Formula & Space group & Case & Functional & Remark & Result \\
\hline
Ca6O5F (010) surface & C2/m & 15.2 Å film & r2SCAN & - & near-Fermi-level density of states (DOS, window half-width ≈ 0.2 eV) 0.126 states/eV per atom \\
Co3Ni (100) surface & Pmmn & 7.9 Å film & PBEsol & - & near-Fermi-level density of states (DOS, window half-width ≈ 0.2 eV) 0.949 states/eV per atom; spin polarisation of the electronic states near the Fermi level -65.59 %; maximum spin magnetic moment on a single atom 1.788 Bohr magnetons \\
Mo2ReS5Te & Cm & nanosheet, 1 layer & MS-PBEl & - & near-Fermi-level density of states (DOS, window half-width ≈ 0.2 eV) 0.436 states/eV per atom \\
WSi2C3 & - & thin (010)-oriented layer, about 14 Å thick (on the ordered crystal's own axes), with Sn for the outermost C & HSE06 & - & near-Fermi-level density of states (DOS, window half-width ≈ 0.2 eV) 0.240 states/eV per atom \\
Pd3AgCu2 (10-10) surface & P-3m1 & 4.7 Å film & r2SCAN+SOC & - & near-Fermi-level density of states (DOS, window half-width ≈ 0.2 eV) 0.663 states/eV per atom \\
Ca2Au2AsSb & P3m1 & - & r2SCAN & - & near-Fermi-level density of states (DOS, window half-width ≈ 0.2 eV) 0.048 states/eV per atom \\
Si2CGe & C2/m & - & r2SCAN-L & - & near-Fermi-level density of states (DOS, window half-width ≈ 0.2 eV) 0.105 states/eV per atom \\
NbGa (001) surface & I4_1/amd & 19.7 Å film & TM & - & near-Fermi-level density of states (DOS, window half-width ≈ 0.2 eV) 0.557 states/eV per atom \\
Pd2Au2AgCu2 & C2/m & - & HSE06 & - & near-Fermi-level density of states (DOS, window half-width ≈ 0.2 eV) 0.224 states/eV per atom \\
Y5CS5 (010) surface & C2/m & 8.1 Å film & LDA & - & near-Fermi-level density of states (DOS, window half-width ≈ 0.2 eV) 0.315 states/eV per atom \\
Al & - & thin (0001)-oriented layer, about 14 Å thick & HSE06 & doubtful & near-Fermi-level density of states (DOS, window half-width ≈ 0.2 eV) 0.463 states/eV per atom \\
Pt2NiCu3 (100) surface & C2/m & 15.6 Å film & r2SCAN-L & - & near-Fermi-level density of states (DOS, window half-width ≈ 0.2 eV) 0.665 states/eV per atom \\
WReSSe3 & Pmn2_1 & nanosheet, 1 layer & HSE03+SOC & doubtful: the cells may differ in a second way, such as a distortion that only some of them made, so their differences needn't come from the stated change & near-Fermi-level density of states (DOS, window half-width ≈ 0.2 eV) 0.397 states/eV per atom \\
ordered Hf0.5Zr0.5Zn2 (100) surface & Immm & 8.5 Å film & PBEsol & - & near-Fermi-level density of states (DOS, window half-width ≈ 0.2 eV) 1.053 states/eV per atom \\
Ta4Ru3Al (110) surface & P4/mmm & 4.2 Å film & r2SCAN+D3(BJ)-ATM & - & near-Fermi-level density of states (DOS, window half-width ≈ 0.2 eV) 0.943 states/eV per atom \\
RuPt (110) surface & P4/mmm & 11.4 Å film & vdW-DF3-opt1 & - & near-Fermi-level density of states (DOS, window half-width ≈ 0.2 eV) 1.441 states/eV per atom \\